DFT results

## Ge4SeS3 (P-1), Si on S's site, an ordered alloy, on the 2i site with 3 Ge neighbours at a mean 2.44 Å
r2SCAN+rVV10 results
r$_{min}$(Si–S), charge state q = +4: 2.40 angstrom
Δr(Si) from the lattice site, q = +4: 2.02 angstrom
r$_{min}$(Si–S), charge state q = +2: 2.26 angstrom
Δr(Si) from the lattice site, q = +2: 0.93 angstrom
r$_{min}$(Si–Ge), charge state q = 0: 2.43 angstrom
Δr(Si) from the lattice site, q = 0: 0.66 angstrom